Ge3Si5 (Cm), +1% uniaxial strain along [100] by DFT (LDA) → hole effective mass (harmonic mean over directions) 0.169 mₑ, energy relative to the unstrained structure 1.080 meV atom⁻¹, axial stress under uniaxial loading (tensile positive) 1.671 GPa
ScBi<sub>2</sub>SbS<sub>6</sub> (R3m, No. 160) by PBE+D3(BJ) → hole effective mass (harmonic mean over directions) 0.634 mₑ
zinc metasilicate (ZnSiO<sub>3</sub>) (R32, No. 155) by DFT-PBEsol (remark: doubtful) → hole effective mass (harmonic mean over directions) 1.323 mₑ
W4S5Te3 (Pm), at 3 GPa by DFT (LDA) → hole effective mass (harmonic mean over directions) 1.182 mₑ
Mg2PBr (P-6m2), +1.5% shear strain between [1-100] and [11-20] by DFT-PBE (remark: doubtful) → hole effective mass (harmonic mean over directions) 0.884 mₑ
TiSn<sub>3</sub>S<sub>8</sub> (R-3m, No. 166) by DFT-PBEsol → hole effective mass (harmonic mean over directions) 0.935 mₑ
aluminium tantalate (AlTaO<sub>4</sub>) (C2/m, No. 12), -2.25% uniaxial strain along [010], other dimensions held by DFT-r2SCAN → hole effective mass (harmonic mean over directions) 2.592 mₑ, energy relative to the unstrained structure 7.777 meV atom⁻¹, axial stress under uniaxial loading (tensile positive) -9.156 GPa
ZrSiO4 (P321) by DFT-r2SCAN → hole effective mass (harmonic mean over directions) 1.548 mₑ
indium monosulfide (InS), free-standing 2D crystal by PW91 → hole effective mass (harmonic mean over directions) 0.577 mₑ
MgZnO<sub>2</sub> (P3m1, No. 156), -1.5% biaxial strain in the (0001) plane by DFT-PBE → hole effective mass (harmonic mean over directions) 0.838 mₑ, energy relative to the unstrained structure 4.079 meV atom⁻¹, avg. in-plane stress (+ = tension) -3.717 GPa
Cu<sub>2</sub>InAlO<sub>4</sub> (P2/m, No. 10) by DFT (LDA) → hole effective mass (harmonic mean over directions) 1.085 mₑ
Lu<sub>2</sub>C<sub>2</sub>O<sub>7</sub> (C2/m, No. 12) by optB88-vdW (remark: doubtful) → hole effective mass (harmonic mean over directions) 2.041 mₑ
InGa2AlAs4 (Pm) by DFT-r2SCAN → hole effective mass (harmonic mean over directions) 0.149 mₑ
Mg2CdCaSe4 (Cm), +3% biaxial strain in the (001) plane, other dimensions held by PBE+D3(BJ) → hole effective mass (harmonic mean over directions) 0.758 mₑ
SrPbTi<sub>2</sub>O<sub>6</sub> (Pmm2, No. 25) by DFT-PBE (remark: doubtful) → hole effective mass (harmonic mean over directions) 1.458 mₑ
gallium(II) selenide (GaSe), free-standing 2D crystal by SCAN → hole effective mass (harmonic mean over directions) 2.487 mₑ
rock-salt MgS (Fm-3m), +5.4% shear strain between [001] and [110] by DFT-PBE → hole effective mass (harmonic mean over directions) 0.497 mₑ, energy relative to the unstrained structure 8.783 meV atom⁻¹, shear stress σ<sub>s</sub> 2.916 GPa
Cs2PbSnBr6 (Fm-3m), +0.8% uniaxial strain along [001] by DFT (LDA) → hole effective mass (harmonic mean over directions) 0.057 mₑ, energy relative to the unstrained structure 0.490 meV atom⁻¹, axial stress under uniaxial loading (tensile positive) 0.506 GPa
GaAl<sub>3</sub>N<sub>4</sub> (P-4m2, No. 115) by TASK (remark: doubtful) → hole effective mass (harmonic mean over directions) 0.685 mₑ
LuIn<sub>2</sub>GaO<sub>6</sub> (R3, No. 146) by DFT-PBE (remark: doubtful) → hole effective mass (harmonic mean over directions) 2.486 mₑ
GeSiO<sub>4</sub> (C2, No. 5), -1.6% biaxial strain in the (001) plane by DFT-PBE (remark: doubtful) → hole effective mass (harmonic mean over directions) 3.287 mₑ
PZT 50/50 (Pb<sub>2</sub>ZrTiO<sub>6</sub>) (Pmm2, No. 25), -2.25% biaxial strain in the (100) plane, other dimensions held by DFT-PBE (remark: doubtful) → hole effective mass (harmonic mean over directions) 0.683 mₑ
BaSr<sub>2</sub>Ti<sub>3</sub>O<sub>9</sub> (Cmmm, No. 65) by BLYP (remark: doubtful) → hole effective mass (harmonic mean over directions) 1.154 mₑ
SnSiS<sub>4</sub> (I-4, No. 82) by GLLB-SC → hole effective mass (harmonic mean over directions) 0.857 mₑ
SrAl<sub>2</sub>TiO<sub>6</sub> (P4/mmm, No. 123), on the lattice of SrAl2ZrO6 by DFT-PBEsol → hole effective mass (harmonic mean over directions) 0.633 mₑ
Al<sub>7</sub>P<sub>4</sub>As<sub>2</sub>Sb (Cm, No. 8) by DFT-r2SCAN → hole effective mass (harmonic mean over directions) 0.361 mₑ
In5Ga3N8 (P-4) by DFT-PBE (remark: doubtful: the gap is so narrow that the bands may be inverted) → hole effective mass (harmonic mean over directions) 0.075 mₑ
CdZnTe<sub>2</sub> (R3m, No. 160), -3.6% biaxial strain in the (0001) plane, other dimensions held by revTPSS → hole effective mass (harmonic mean over directions) 0.207 mₑ
Sn<sub>4</sub>S<sub>3</sub>Se<sub>5</sub> (Cm, No. 8), -1% biaxial strain in the (100) plane by PBE+D3(BJ) → hole effective mass (harmonic mean over directions) 0.456 mₑ, energy relative to the unstrained structure 1.939 meV atom⁻¹, avg. in-plane stress (+ = tension) -1.289 GPa
MgZnSeTe (Pmm2, No. 25), +1.5% biaxial strain in the (001) plane, other dimensions held by WC → hole effective mass (harmonic mean over directions) 0.311 mₑ, energy relative to the unstrained structure 3.753 meV atom⁻¹, avg. in-plane stress (+ = tension) 1.369 GPa
hafnium titanate (HfTiO<sub>4</sub>) (Pc, No. 7), on the lattice of HfZrO4 by DFT-r2SCAN → hole effective mass (harmonic mean over directions) 2.047 mₑ
Zn<sub>2</sub>InScO<sub>5</sub> (P6<sub>3</sub>/mmc, No. 194), on the lattice of Zn2InGaO5 by DFT-PBEsol → hole effective mass (harmonic mean over directions) 1.343 mₑ